Pt5Al3 (space group Pbam) by RPBE => RPBE adsorption energy of H -0.371 eV
(10-10)-oriented Sc2MnNi3 surface (space group P63/mmc) by the study of adsorption in BEEF-vdW (on RPBE's structures) => BEEF-vdW ensemble standard deviation of the OH adsorption energy 0.29 eV, BEEF-vdW ensemble uncertainty in the Cl adsorption energy 0.18 eV, BEEF-vdW ensemble uncertainty in the adsorption energy difference between Cl and OH 0.15 eV
BaSrNiWO6 (space group F-43m), neutral O-site vacancy by r2SCAN+U => change in net magnetic moment per vacancy 2 μB
alpha-MnMoO4 (space group C2/m) by r2SCAN => crystal density 4.21 g/cm3, energy relative to competing phases 23 meV per atom, atomisation energy per atom 5.51 eV per atom [expt.: density = 4.05 g/cm³ (α, 297 K, pycnometry)]
(02-21)-oriented Ni2ZnSi2 surface (space group P-3m1), NSP calculation by r2SCAN => work function 4.68 eV
Ba2AcPt (space group Pnma) by r2SCAN => mean atomic volume 41.9 A^3/atom
CdIn2SiAs4 (space group I-42m), Zn substituting for In by a hydrogen-like model (on r2SCAN+rVV10's band mass) (remark: a hydrogen-like estimate) => acceptor CTL w.r.t. VBM 0.02 eV, deepest defect level measured from the nearest band edge 0.02 eV
(041)-oriented ScMg2 surface (space group Cmcm) by r2SCAN => surface energy per unit area 1.00 J/m²
HfTiSb (space group Pnma), (210) surface by r2SCAN => work function 3.88 eV
(11-1)-oriented pyroxene CaMnGe2O6 surface by r2SCAN+U => surface energy per unit area 0.93 J/m²
perovskite SrTaO2N (space group I4/mcm) by HSE06 => net magnetization 0.00 Bohr magnetons per atom
Ni3Ir (space group I4/mmm) by r2SCAN => net magnetization 0.76 Bohr magnetons per atom
RbCuPdSe5 (space group P21/m) by DD-r2SCANH with spin-orbit coupling => computed bandgap energy 1.78 eV
TbMgNi (space group Cmcm) by r2SCAN (remark: 4f moments left out) => net magnetization 0.00 Bohr magnetons per atom
CuZn2InS4 (space group Pmn21) by r2SCAN => clamped-ion permittivity ε∞ computed with the r2SCAN functional 6.46
CuSn2Sb3 (space group Cc), compare: mixture by RPBE => RPBE equilibrium volume 33.95 A^3/atom, ΔEf (RPBE) 0.004 eV per atom